{"formula": "Hf6MnZn5", "sg": "Immm", "xc": "r²SCAN", "E_form [eV/atom]": -0.21}
{"formula": "CsK2InBr6", "sg": "#146", "xc": "r2SCAN+rVV10", "magnitude of the In quadrupole coupling constant [MHz]": 7.52, "max. NQR freq. (In) [MHz]": 1.25}
{"formula": "CaPd2Si", "sg": "#62", "xc": "r²SCAN", "cell volume per atom [A^3/atom]": 17.6}
{"formula": "CaNiGe", "sg": "#12", "xc": "r²SCAN", "ε′(633 nm)": -4.5, "Im(ε) at 633 nm": 12}
{"formula": "YTi2Pt2", "sg": "#139", "xc": "r²SCAN", "bare Drude plasma energy [eV]": 3.85, "lowest plasmon energy [eV]": 12.37, "opaque-surface solar absorptance α_sol [%]": 48, "VLT (10 nm film) [%]": 28, "hyperbolic bandwidth [eV]": 0.00, "absorptive part ε2 of the interband dielectric function averaged from 800 to 2500 nm": 25}
{"formula": "Cs6I5", "sg": "#12", "xc": "r2SCAN+rVV10", "average QTAIM charge of Cs [e]": 0.76, "average QTAIM charge of I [e]": -0.83}
{"formula": "Ca2AgO3", "sg": "#12", "xc": "r²SCAN", "single-crystal elastic constant C44 [GPa]": 46.8, "single-crystal elastic constant C55 [GPa]": 60.0, "single-crystal elastic constant C66 [GPa]": 60.5, "single-crystal elastic constant C15 [GPa]": -41.0, "single-crystal elastic constant C25 [GPa]": -7.5, "single-crystal elastic constant C35 [GPa]": -18.0}
{"formula": "Y4Co2Ga5", "sg": "#10", "xc": "r²SCAN", "unscreened plasma frequency [eV]": 2.95, "√⟨v_F²⟩ [×10⁵ m/s]": 3.45, "ρλ [×10⁻¹⁶ Ω m²]": 22.2, "lowest plasma frequency ωp [eV]": 1.92, "max. plasma freq. [eV]": 4.16, "ρ0λ along the best axis [×10⁻¹⁶ Ω m²]": 12.3}
{"formula": "BiInS2", "sg": "#11", "xc": "r2SCAN+rVV10 shifted to the HSE06 gap", "long-wavelength refractive index": 3.47, "optical dielectric constant": 12.1, "n at 589 nm": 3.73, "long-wavelength Δn": 1.029, "birefringence at 589 nm": 0.099, "energy at which direct absorption first reaches 1 per micrometre [eV]": 0.91}
{"formula": "YTi3Fe8", "sg": "#160", "xc": "r²SCAN", "yttrium site moment [μ_B]": -0.39}
{"formula": "Y2Ni3PdP4", "sg": "#115", "xc": "r²SCAN", "bulk modulus [GPa]": 150}
{"formula": "LaCuAl2", "sg": "Cmcm", "xc": "r²SCAN", "ε2 at 3 eV excluding the intraband (Drude) term": 12, "ε2 at 5 eV excluding the intraband (Drude) term": 8.9}